| compound | case | theory | remark | reaction energy to the adsorbed products, relative to the separated reactants [eV] |
|---|---|---|---|---|
| methylated a-SiO$_{2}$ (SiOCH model) with 2.8 Si-CH$_{3}$ and 1.4 OH per nm² | reaction [C9H17N2]* + Ru(tmm)(CO)3 → [C9H17N2]Ru(tmm)(CO)2* + CO (Ru(tmm)(CO)3 = tricarbonyl(trimethylenemethane)ruthenium) at a full inhibitor layer of 1,3-diisopropylimidazol-2-ylidene (bound by IiPr + H* → C9H17N2*; 0.7 per nm²), 1.45 nm² cell | HSE06-D3(BJ)//r2SCAN+rVV10 | not checked against measurements; a product has no bond to the surface, and might desorb; one patch of a glass that a learned potential made; the slab may have a lower form | 1.67 |
| bare copper(100) | reaction MoCl5 → MoCl4* + Cl* at a full inhibitor layer of butanethiol (bound by BuSH → C4H9S* + ½ H2; 5.9 per nm²), less one molecule per cell,, 1.01 nm² cell | optB88-vdW//r2SCAN+rVV10 | not checked against measurements; includes a rearrangement of the surface; the inhibitors move aside, over an unknown barrier; the reference layer relaxed to a lower form | -2.13 |